NaNbO2 [P63/mmc], (11-20) surface, 6.0 Å film
functional: PBE
specific surface energy: 1.7 J m⁻²

Ir₄Pd [C2/m], (100) slab, d_slab = 4.0 Å
functional: PBE
specific surface energy: 2.6 J m⁻²

Ag [R3̄m], (0001) slab, d_slab = 14.6 Å
functional: PET-OMat-S (machine-learned potential)
specific surface energy: 0.7 J m⁻²
observed: Ag (Fm-3m): mean surface energy 1.14 J/m² (crystal-vapor)

Ti₃N₂ [R3̄c], (0001) slab, d_slab = 9.5 Å
functional: r²SCAN
specific surface energy: 3.1 J m⁻²

LiBeAs [P4/nmm], (001) slab, d_slab = 6.1 Å
functional: PBEsol+D3(BJ)
specific surface energy: 0.7 J m⁻²

Ru₂IrCo [I4/mmm], (100) slab, d_slab = 5.6 Å
functional: LDA
remark: doubtful: it includes the strain energy of another functional's geometry
specific surface energy: 3.7 J m⁻²

Cu₃Sn [P6₃/mmc], (0001) slab, d_slab = 4.2 Å
functional: BLYP
remark: doubtful: it includes the strain energy of another functional's geometry
specific surface energy: 0.3 J m⁻²

RuNi3 [Pmmn], (001) surface, 8.6 Å film
functional: PBE
remark: doubtful: it includes the strain energy of another functional's geometry
specific surface energy: 2.4 J m⁻²

t-Te, (0001) slab, d_slab = 9.9 Å
functional: PBE
specific surface energy: 0.3 J m⁻²

PtPdTe₄ [P2₁/c], (001) slab, d_slab = 6.6 Å
functional: r²SCAN
remark: doubtful: it includes the strain energy of another functional's geometry
specific surface energy: 0.2 J m⁻²

wurtzite InAs [P63mc], (10-10) surface, 7.4 Å film
functional: PBEsol
specific surface energy: 0.5 J m⁻²
observed: InAs (F-43m): surface energy 0.43 J/m² (single crystal, (110) face, indentation)

Cd₂Hg₂SeTe₃ [P3m1], (112̄0) slab, d_slab = 11.3 Å
functional: PET-OMat-S (machine-learned potential)
specific surface energy: 0.1 J m⁻²

Rb₂PdTe₂ [Immm], (100) slab, d_slab = 4.0 Å
functional: optB88-vdW
remark: doubtful: it includes the strain energy of another functional's geometry
specific surface energy: 0.5 J m⁻²

marcasite-type OsP2 [Pnnm], (010) surface, 14.7 Å film
functional: LDA
remark: doubtful: it includes the strain energy of another functional's geometry
specific surface energy: 2.3 J m⁻²

NbC [P6₃/mmc], (101̄0) slab, d_slab = 12.8 Å
functional: LDA
remark: doubtful: it includes the strain energy of another functional's geometry
specific surface energy: 2.4 J m⁻²
observed: NbC (Fm-3m): mean surface energy 2.35 J/m²

InGa₂Al₂As₅ [I4̄m2], (100) slab, d_slab = 4.1 Å
functional: revPBE+D3(BJ)
remark: doubtful: it includes the strain energy of another functional's geometry
specific surface energy: 0.8 J m⁻²

RbTlO [P4/nmm], (100) slab, d_slab = 12.7 Å
functional: PBE+D3
remark: doubtful: it includes the strain energy of another functional's geometry
specific surface energy: 0.3 J m⁻²

K₂PdO₂ [Immm], (010) slab, d_slab = 5.3 Å
functional: r²SCAN
remark: doubtful: it includes the strain energy of another functional's geometry
specific surface energy: 0.6 J m⁻²

Fe₂GaN₃ [Imm2], (010) slab, d_slab = 4.7 Å
functional: PBE
remark: doubtful
specific surface energy: 1.3 J m⁻²

CaMg₂Sb₂ [P3̄m1], (0001) slab, d_slab = 14.9 Å
functional: PET-MAD-S 1.6 (machine-learned potential)
specific surface energy: 0.6 J m⁻²

MgTiN₂ [Pnma], (001) slab, d_slab = 7.1 Å
functional: PBE
specific surface energy: 1.3 J m⁻²

HgZnTe₂ [R3m], (112̄0) slab, d_slab = 8.9 Å
functional: PBE+D3
remark: doubtful: it includes the strain energy of another functional's geometry
specific surface energy: 0.3 J m⁻²

ZrGeSb [P4/nmm], (100) surface, 5.7 Å film
functional: PBEsol
specific surface energy: 1.6 J m⁻²

MoSi2-type Au₂Al [I4/mmm], (001) slab, d_slab = 17.5 Å
functional: PBEsol
specific surface energy: 1.5 J m⁻²